Simulation summary

Experiment gives Fe2CoO4 (inverse spinel, Fd-3m) a density of 5.29 g/cm³ (298 K, X-ray density). We ran r2SCAN+U on Fe2CoO4 (Imma, no. 74) and found that its density is 5.26 g/cm³ and its energy above competing phases is -31 meV/atom.
When a (100) slab of Ca2Ge (Pnma, no. 62) is calculated with r²SCAN, the surface energy is 0.74 J/m2.
When the (0001) surface of Ba3ZnO4 (R-3c) is calculated with r²SCAN, the surface energy is 0.53 J/m2.
We ran r2SCAN+U on cubic V2ZrO7 (Pa-3, no. 205) and found that its volume is 17.7 Å³/atom.
We ran r²SCAN on Fe5SiB2 (I4/mcm) and found that its density is 6.92 g/cm³, its energy above competing phases is -3 meV/atom, its cohesive energy is 5.31 eV/atom and its states at Fermi level is 0.52 per eV per atom.
When Mo3MgS4 (P-1, no. 2) is calculated with TASK, the calculated excess of the least direct gap over the band gap in TASK is 0.10 eV.
We ran the RPA on formation and cohesion (on r2SCAN's orbitals) on Sr2Te3 (P-1, no. 2) and found that its cohesive energy by the RPA is 3.44 eV per atom and its formation energy by the RPA is -1.49 eV per atom.
We ran r²SCAN on a (001) slab of CsHSeO4 (P21/c, no. 14) and found that its surface energy is 0.13 J/m2.
We ran r2SCAN+rVV10 on a (30-1) slab of Bi2Se3O10 (C2/c, no. 15) and found that its surface energy is 0.49 J/m2.
We ran r²SCAN on Sc3MgCo2 (P4/mmm) and found that its formation energy is -0.26 eV/atom.
We ran r2SCAN+rVV10 on Tl3OCl (P63/mmc, no. 194) and found that its density is 8.68 g/cm³, its energy above competing phases is 34 meV/atom and its cohesive energy is 3.10 eV/atom.
We ran HSE on half-Heusler PdZrGe and found that its formation energy is -0.94 eV/atom.
We ran diffusion Monte Carlo on cohesion (with LDA's fixed nodes) on Sr3Al2P4 (C2/c) and found that its cohesive energy by diffusion Monte Carlo is 3.99 eV per atom.
We ran r²SCAN on Nb2BaNaO6 (P4/mmm, no. 123) and found that its density is 5.61 g/cm³, its energy above competing phases is 0 meV/atom, its cohesive energy is 6.23 eV/atom and its states at Fermi level is 0.18 per eV per atom.
When NaCu3F7 (C2/c) is calculated with r2SCAN+U+rVV10, the density is 4.50 g/cm³ and the energy above competing phases is 7 meV/atom.
We ran r²SCAN on Nb3Sr2Li2O10 (I4/mmm, no. 139) and found that its formation energy is -2.99 eV/atom.